When ThCr2Si2-type YIr2Si2 (averaged over orientations, single crystal with fully diffuse surfaces) is calculated with PBEsol + a Boltzmann size-effect model (remark: not checked against measurements; its bulk resistivity comes from a calculation that missed its lab check), the electrical resistivity as a 5 nm thin film at 295 K is 37.7 uOhm cm, the electrical resistivity as a 10 nm thin film at 295 K is 29.0 uOhm cm, the electrical resistivity as a 20 nm thin film at 295 K is 24.2 uOhm cm and the electrical resistivity as a 50 nm thin film at 295 K is 21.4 uOhm cm.

We ran r2SCAN + a Boltzmann size-effect model on D022 HfGa3 ((110) top surface, current in that plane and perpendicular to [1-11], single crystal with fully diffuse surfaces) (remark: not checked against measurements; its bulk resistivity comes from a calculation that missed its lab check) and found that its electrical resistivity as a 5 nm thin film at 295 K is 20.4 uOhm cm, its electrical resistivity as a 10 nm thin film at 295 K is 16.0 uOhm cm and its electrical resistivity as a 20 nm thin film at 295 K is 13.6 uOhm cm.

When CaCu5-type SrCu5 (averaged over orientations, single crystal with fully diffuse surfaces) is calculated with r2SCAN with spin–orbit coupling + a Boltzmann size-effect model (remark: not checked against measurements; its bulk resistivity comes from a calculation that missed its lab check), the electrical resistivity as a 5 nm thin film at 295 K is 24.0 uOhm cm, the electrical resistivity as a 10 nm thin film at 295 K is 17.9 uOhm cm, the electrical resistivity as a 20 nm thin film at 295 K is 14.6 uOhm cm and the electrical resistivity as a 50 nm thin film at 295 K is 12.6 uOhm cm.

We ran PBEsol + a Boltzmann size-effect model on LiPt7 in Fm-3m (averaged over orientations, single crystal with fully diffuse surfaces) (remark: not checked against measurements; its bulk resistivity comes from a calculation that missed its lab check) and found that its electrical resistivity as a 5 nm thin film at 295 K is 14.6 uOhm cm, its electrical resistivity as a 10 nm thin film at 295 K is 11.9 uOhm cm, its electrical resistivity as a 20 nm thin film at 295 K is 10.5 uOhm cm and its electrical resistivity as a 50 nm thin film at 295 K is 9.70 uOhm cm.

When CaCu2Ge2 in I4/mmm ((110) top surface, current along [1-10], single crystal with fully diffuse surfaces) is calculated with r2SCAN + a Boltzmann size-effect model (remark: not checked against measurements; its bulk resistivity comes from a calculation that missed its lab check), the electrical resistivity as a 5 nm thin film at 295 K is 25.3 uOhm cm, the electrical resistivity as a 10 nm thin film at 295 K is 18.6 uOhm cm and the electrical resistivity as a 20 nm thin film at 295 K is 15.0 uOhm cm.

When CaNi2P2 in I4/mmm ((001) top surface, current along [100], single crystal with fully diffuse surfaces) is calculated with r2SCAN + a Boltzmann size-effect model (remark: not checked against measurements; its bulk resistivity comes from a calculation that missed its lab check), the electrical resistivity as a 5 nm thin film at 295 K is 33.1 uOhm cm, the electrical resistivity as a 10 nm thin film at 295 K is 26.5 uOhm cm and the electrical resistivity as a 20 nm thin film at 295 K is 22.4 uOhm cm.

When η2-CuAl in C2/m (averaged over orientations, single crystal with fully diffuse surfaces) is calculated with PBEsol + a Boltzmann size-effect model (remark: not checked against measurements; its bulk resistivity comes from a calculation that missed its lab check), the electrical resistivity as a 5 nm thin film at 295 K is 15.7 uOhm cm, the electrical resistivity as a 10 nm thin film at 295 K is 10.7 uOhm cm, the electrical resistivity as a 20 nm thin film at 295 K is 7.81 uOhm cm and the electrical resistivity as a 50 nm thin film at 295 K is 5.94 uOhm cm.

When SrAg5 in P6/mmm ((0001) top surface, current in that plane and perpendicular to [11-20], single crystal with fully diffuse surfaces) is calculated with r2SCAN + a Boltzmann size-effect model (remark: not checked against measurements; its bulk resistivity comes from a calculation that missed its lab check), the electrical resistivity as a 5 nm thin film at 295 K is 21.8 uOhm cm, the electrical resistivity as a 10 nm thin film at 295 K is 16.5 uOhm cm and the electrical resistivity as a 20 nm thin film at 295 K is 13.4 uOhm cm.

When epsilon-Ti2N in P42/mnm ((100) top surface, current in that plane and perpendicular to [001], single crystal with fully diffuse surfaces) is calculated with r2SCAN + a Boltzmann size-effect model (remark: not checked against measurements; its bulk resistivity comes from a calculation that missed its lab check), the electrical resistivity as a 5 nm thin film at 295 K is 53.7 uOhm cm, the electrical resistivity as a 10 nm thin film at 295 K is 45.5 uOhm cm and the electrical resistivity as a 20 nm thin film at 295 K is 41.3 uOhm cm.

We ran r2SCAN + a Boltzmann size-effect model on FeB-type titanium monoboride (averaged over orientations, single crystal with fully diffuse surfaces) (remark: not checked against measurements; its bulk resistivity comes from a calculation that missed its lab check) and found that its electrical resistivity as a 5 nm thin film at 295 K is 32.5 uOhm cm, its electrical resistivity as a 10 nm thin film at 295 K is 25.7 uOhm cm, its electrical resistivity as a 20 nm thin film at 295 K is 22.3 uOhm cm and its electrical resistivity as a 50 nm thin film at 295 K is 20.3 uOhm cm.

We ran r2SCAN + a Boltzmann size-effect model on AuGa2 in Fm-3m ((111) top surface, current in that plane and perpendicular to [10-1], single crystal with fully diffuse surfaces) (remark: not checked against measurements; its bulk resistivity comes from a calculation that missed its lab check) and found that its electrical resistivity as a 5 nm thin film at 295 K is 22.1 uOhm cm, its electrical resistivity as a 10 nm thin film at 295 K is 16.1 uOhm cm and its electrical resistivity as a 20 nm thin film at 295 K is 13.0 uOhm cm.

When Heusler Rh2CuSn in Fm-3m (averaged over orientations, single crystal with fully diffuse surfaces) is calculated with r2SCAN with spin–orbit coupling + a Boltzmann size-effect model (remark: not checked against measurements; its bulk resistivity comes from a calculation that missed its lab check), the electrical resistivity as a 5 nm thin film at 295 K is 17.2 uOhm cm, the electrical resistivity as a 10 nm thin film at 295 K is 11.6 uOhm cm, the electrical resistivity as a 20 nm thin film at 295 K is 8.39 uOhm cm and the electrical resistivity as a 50 nm thin film at 295 K is 6.24 uOhm cm.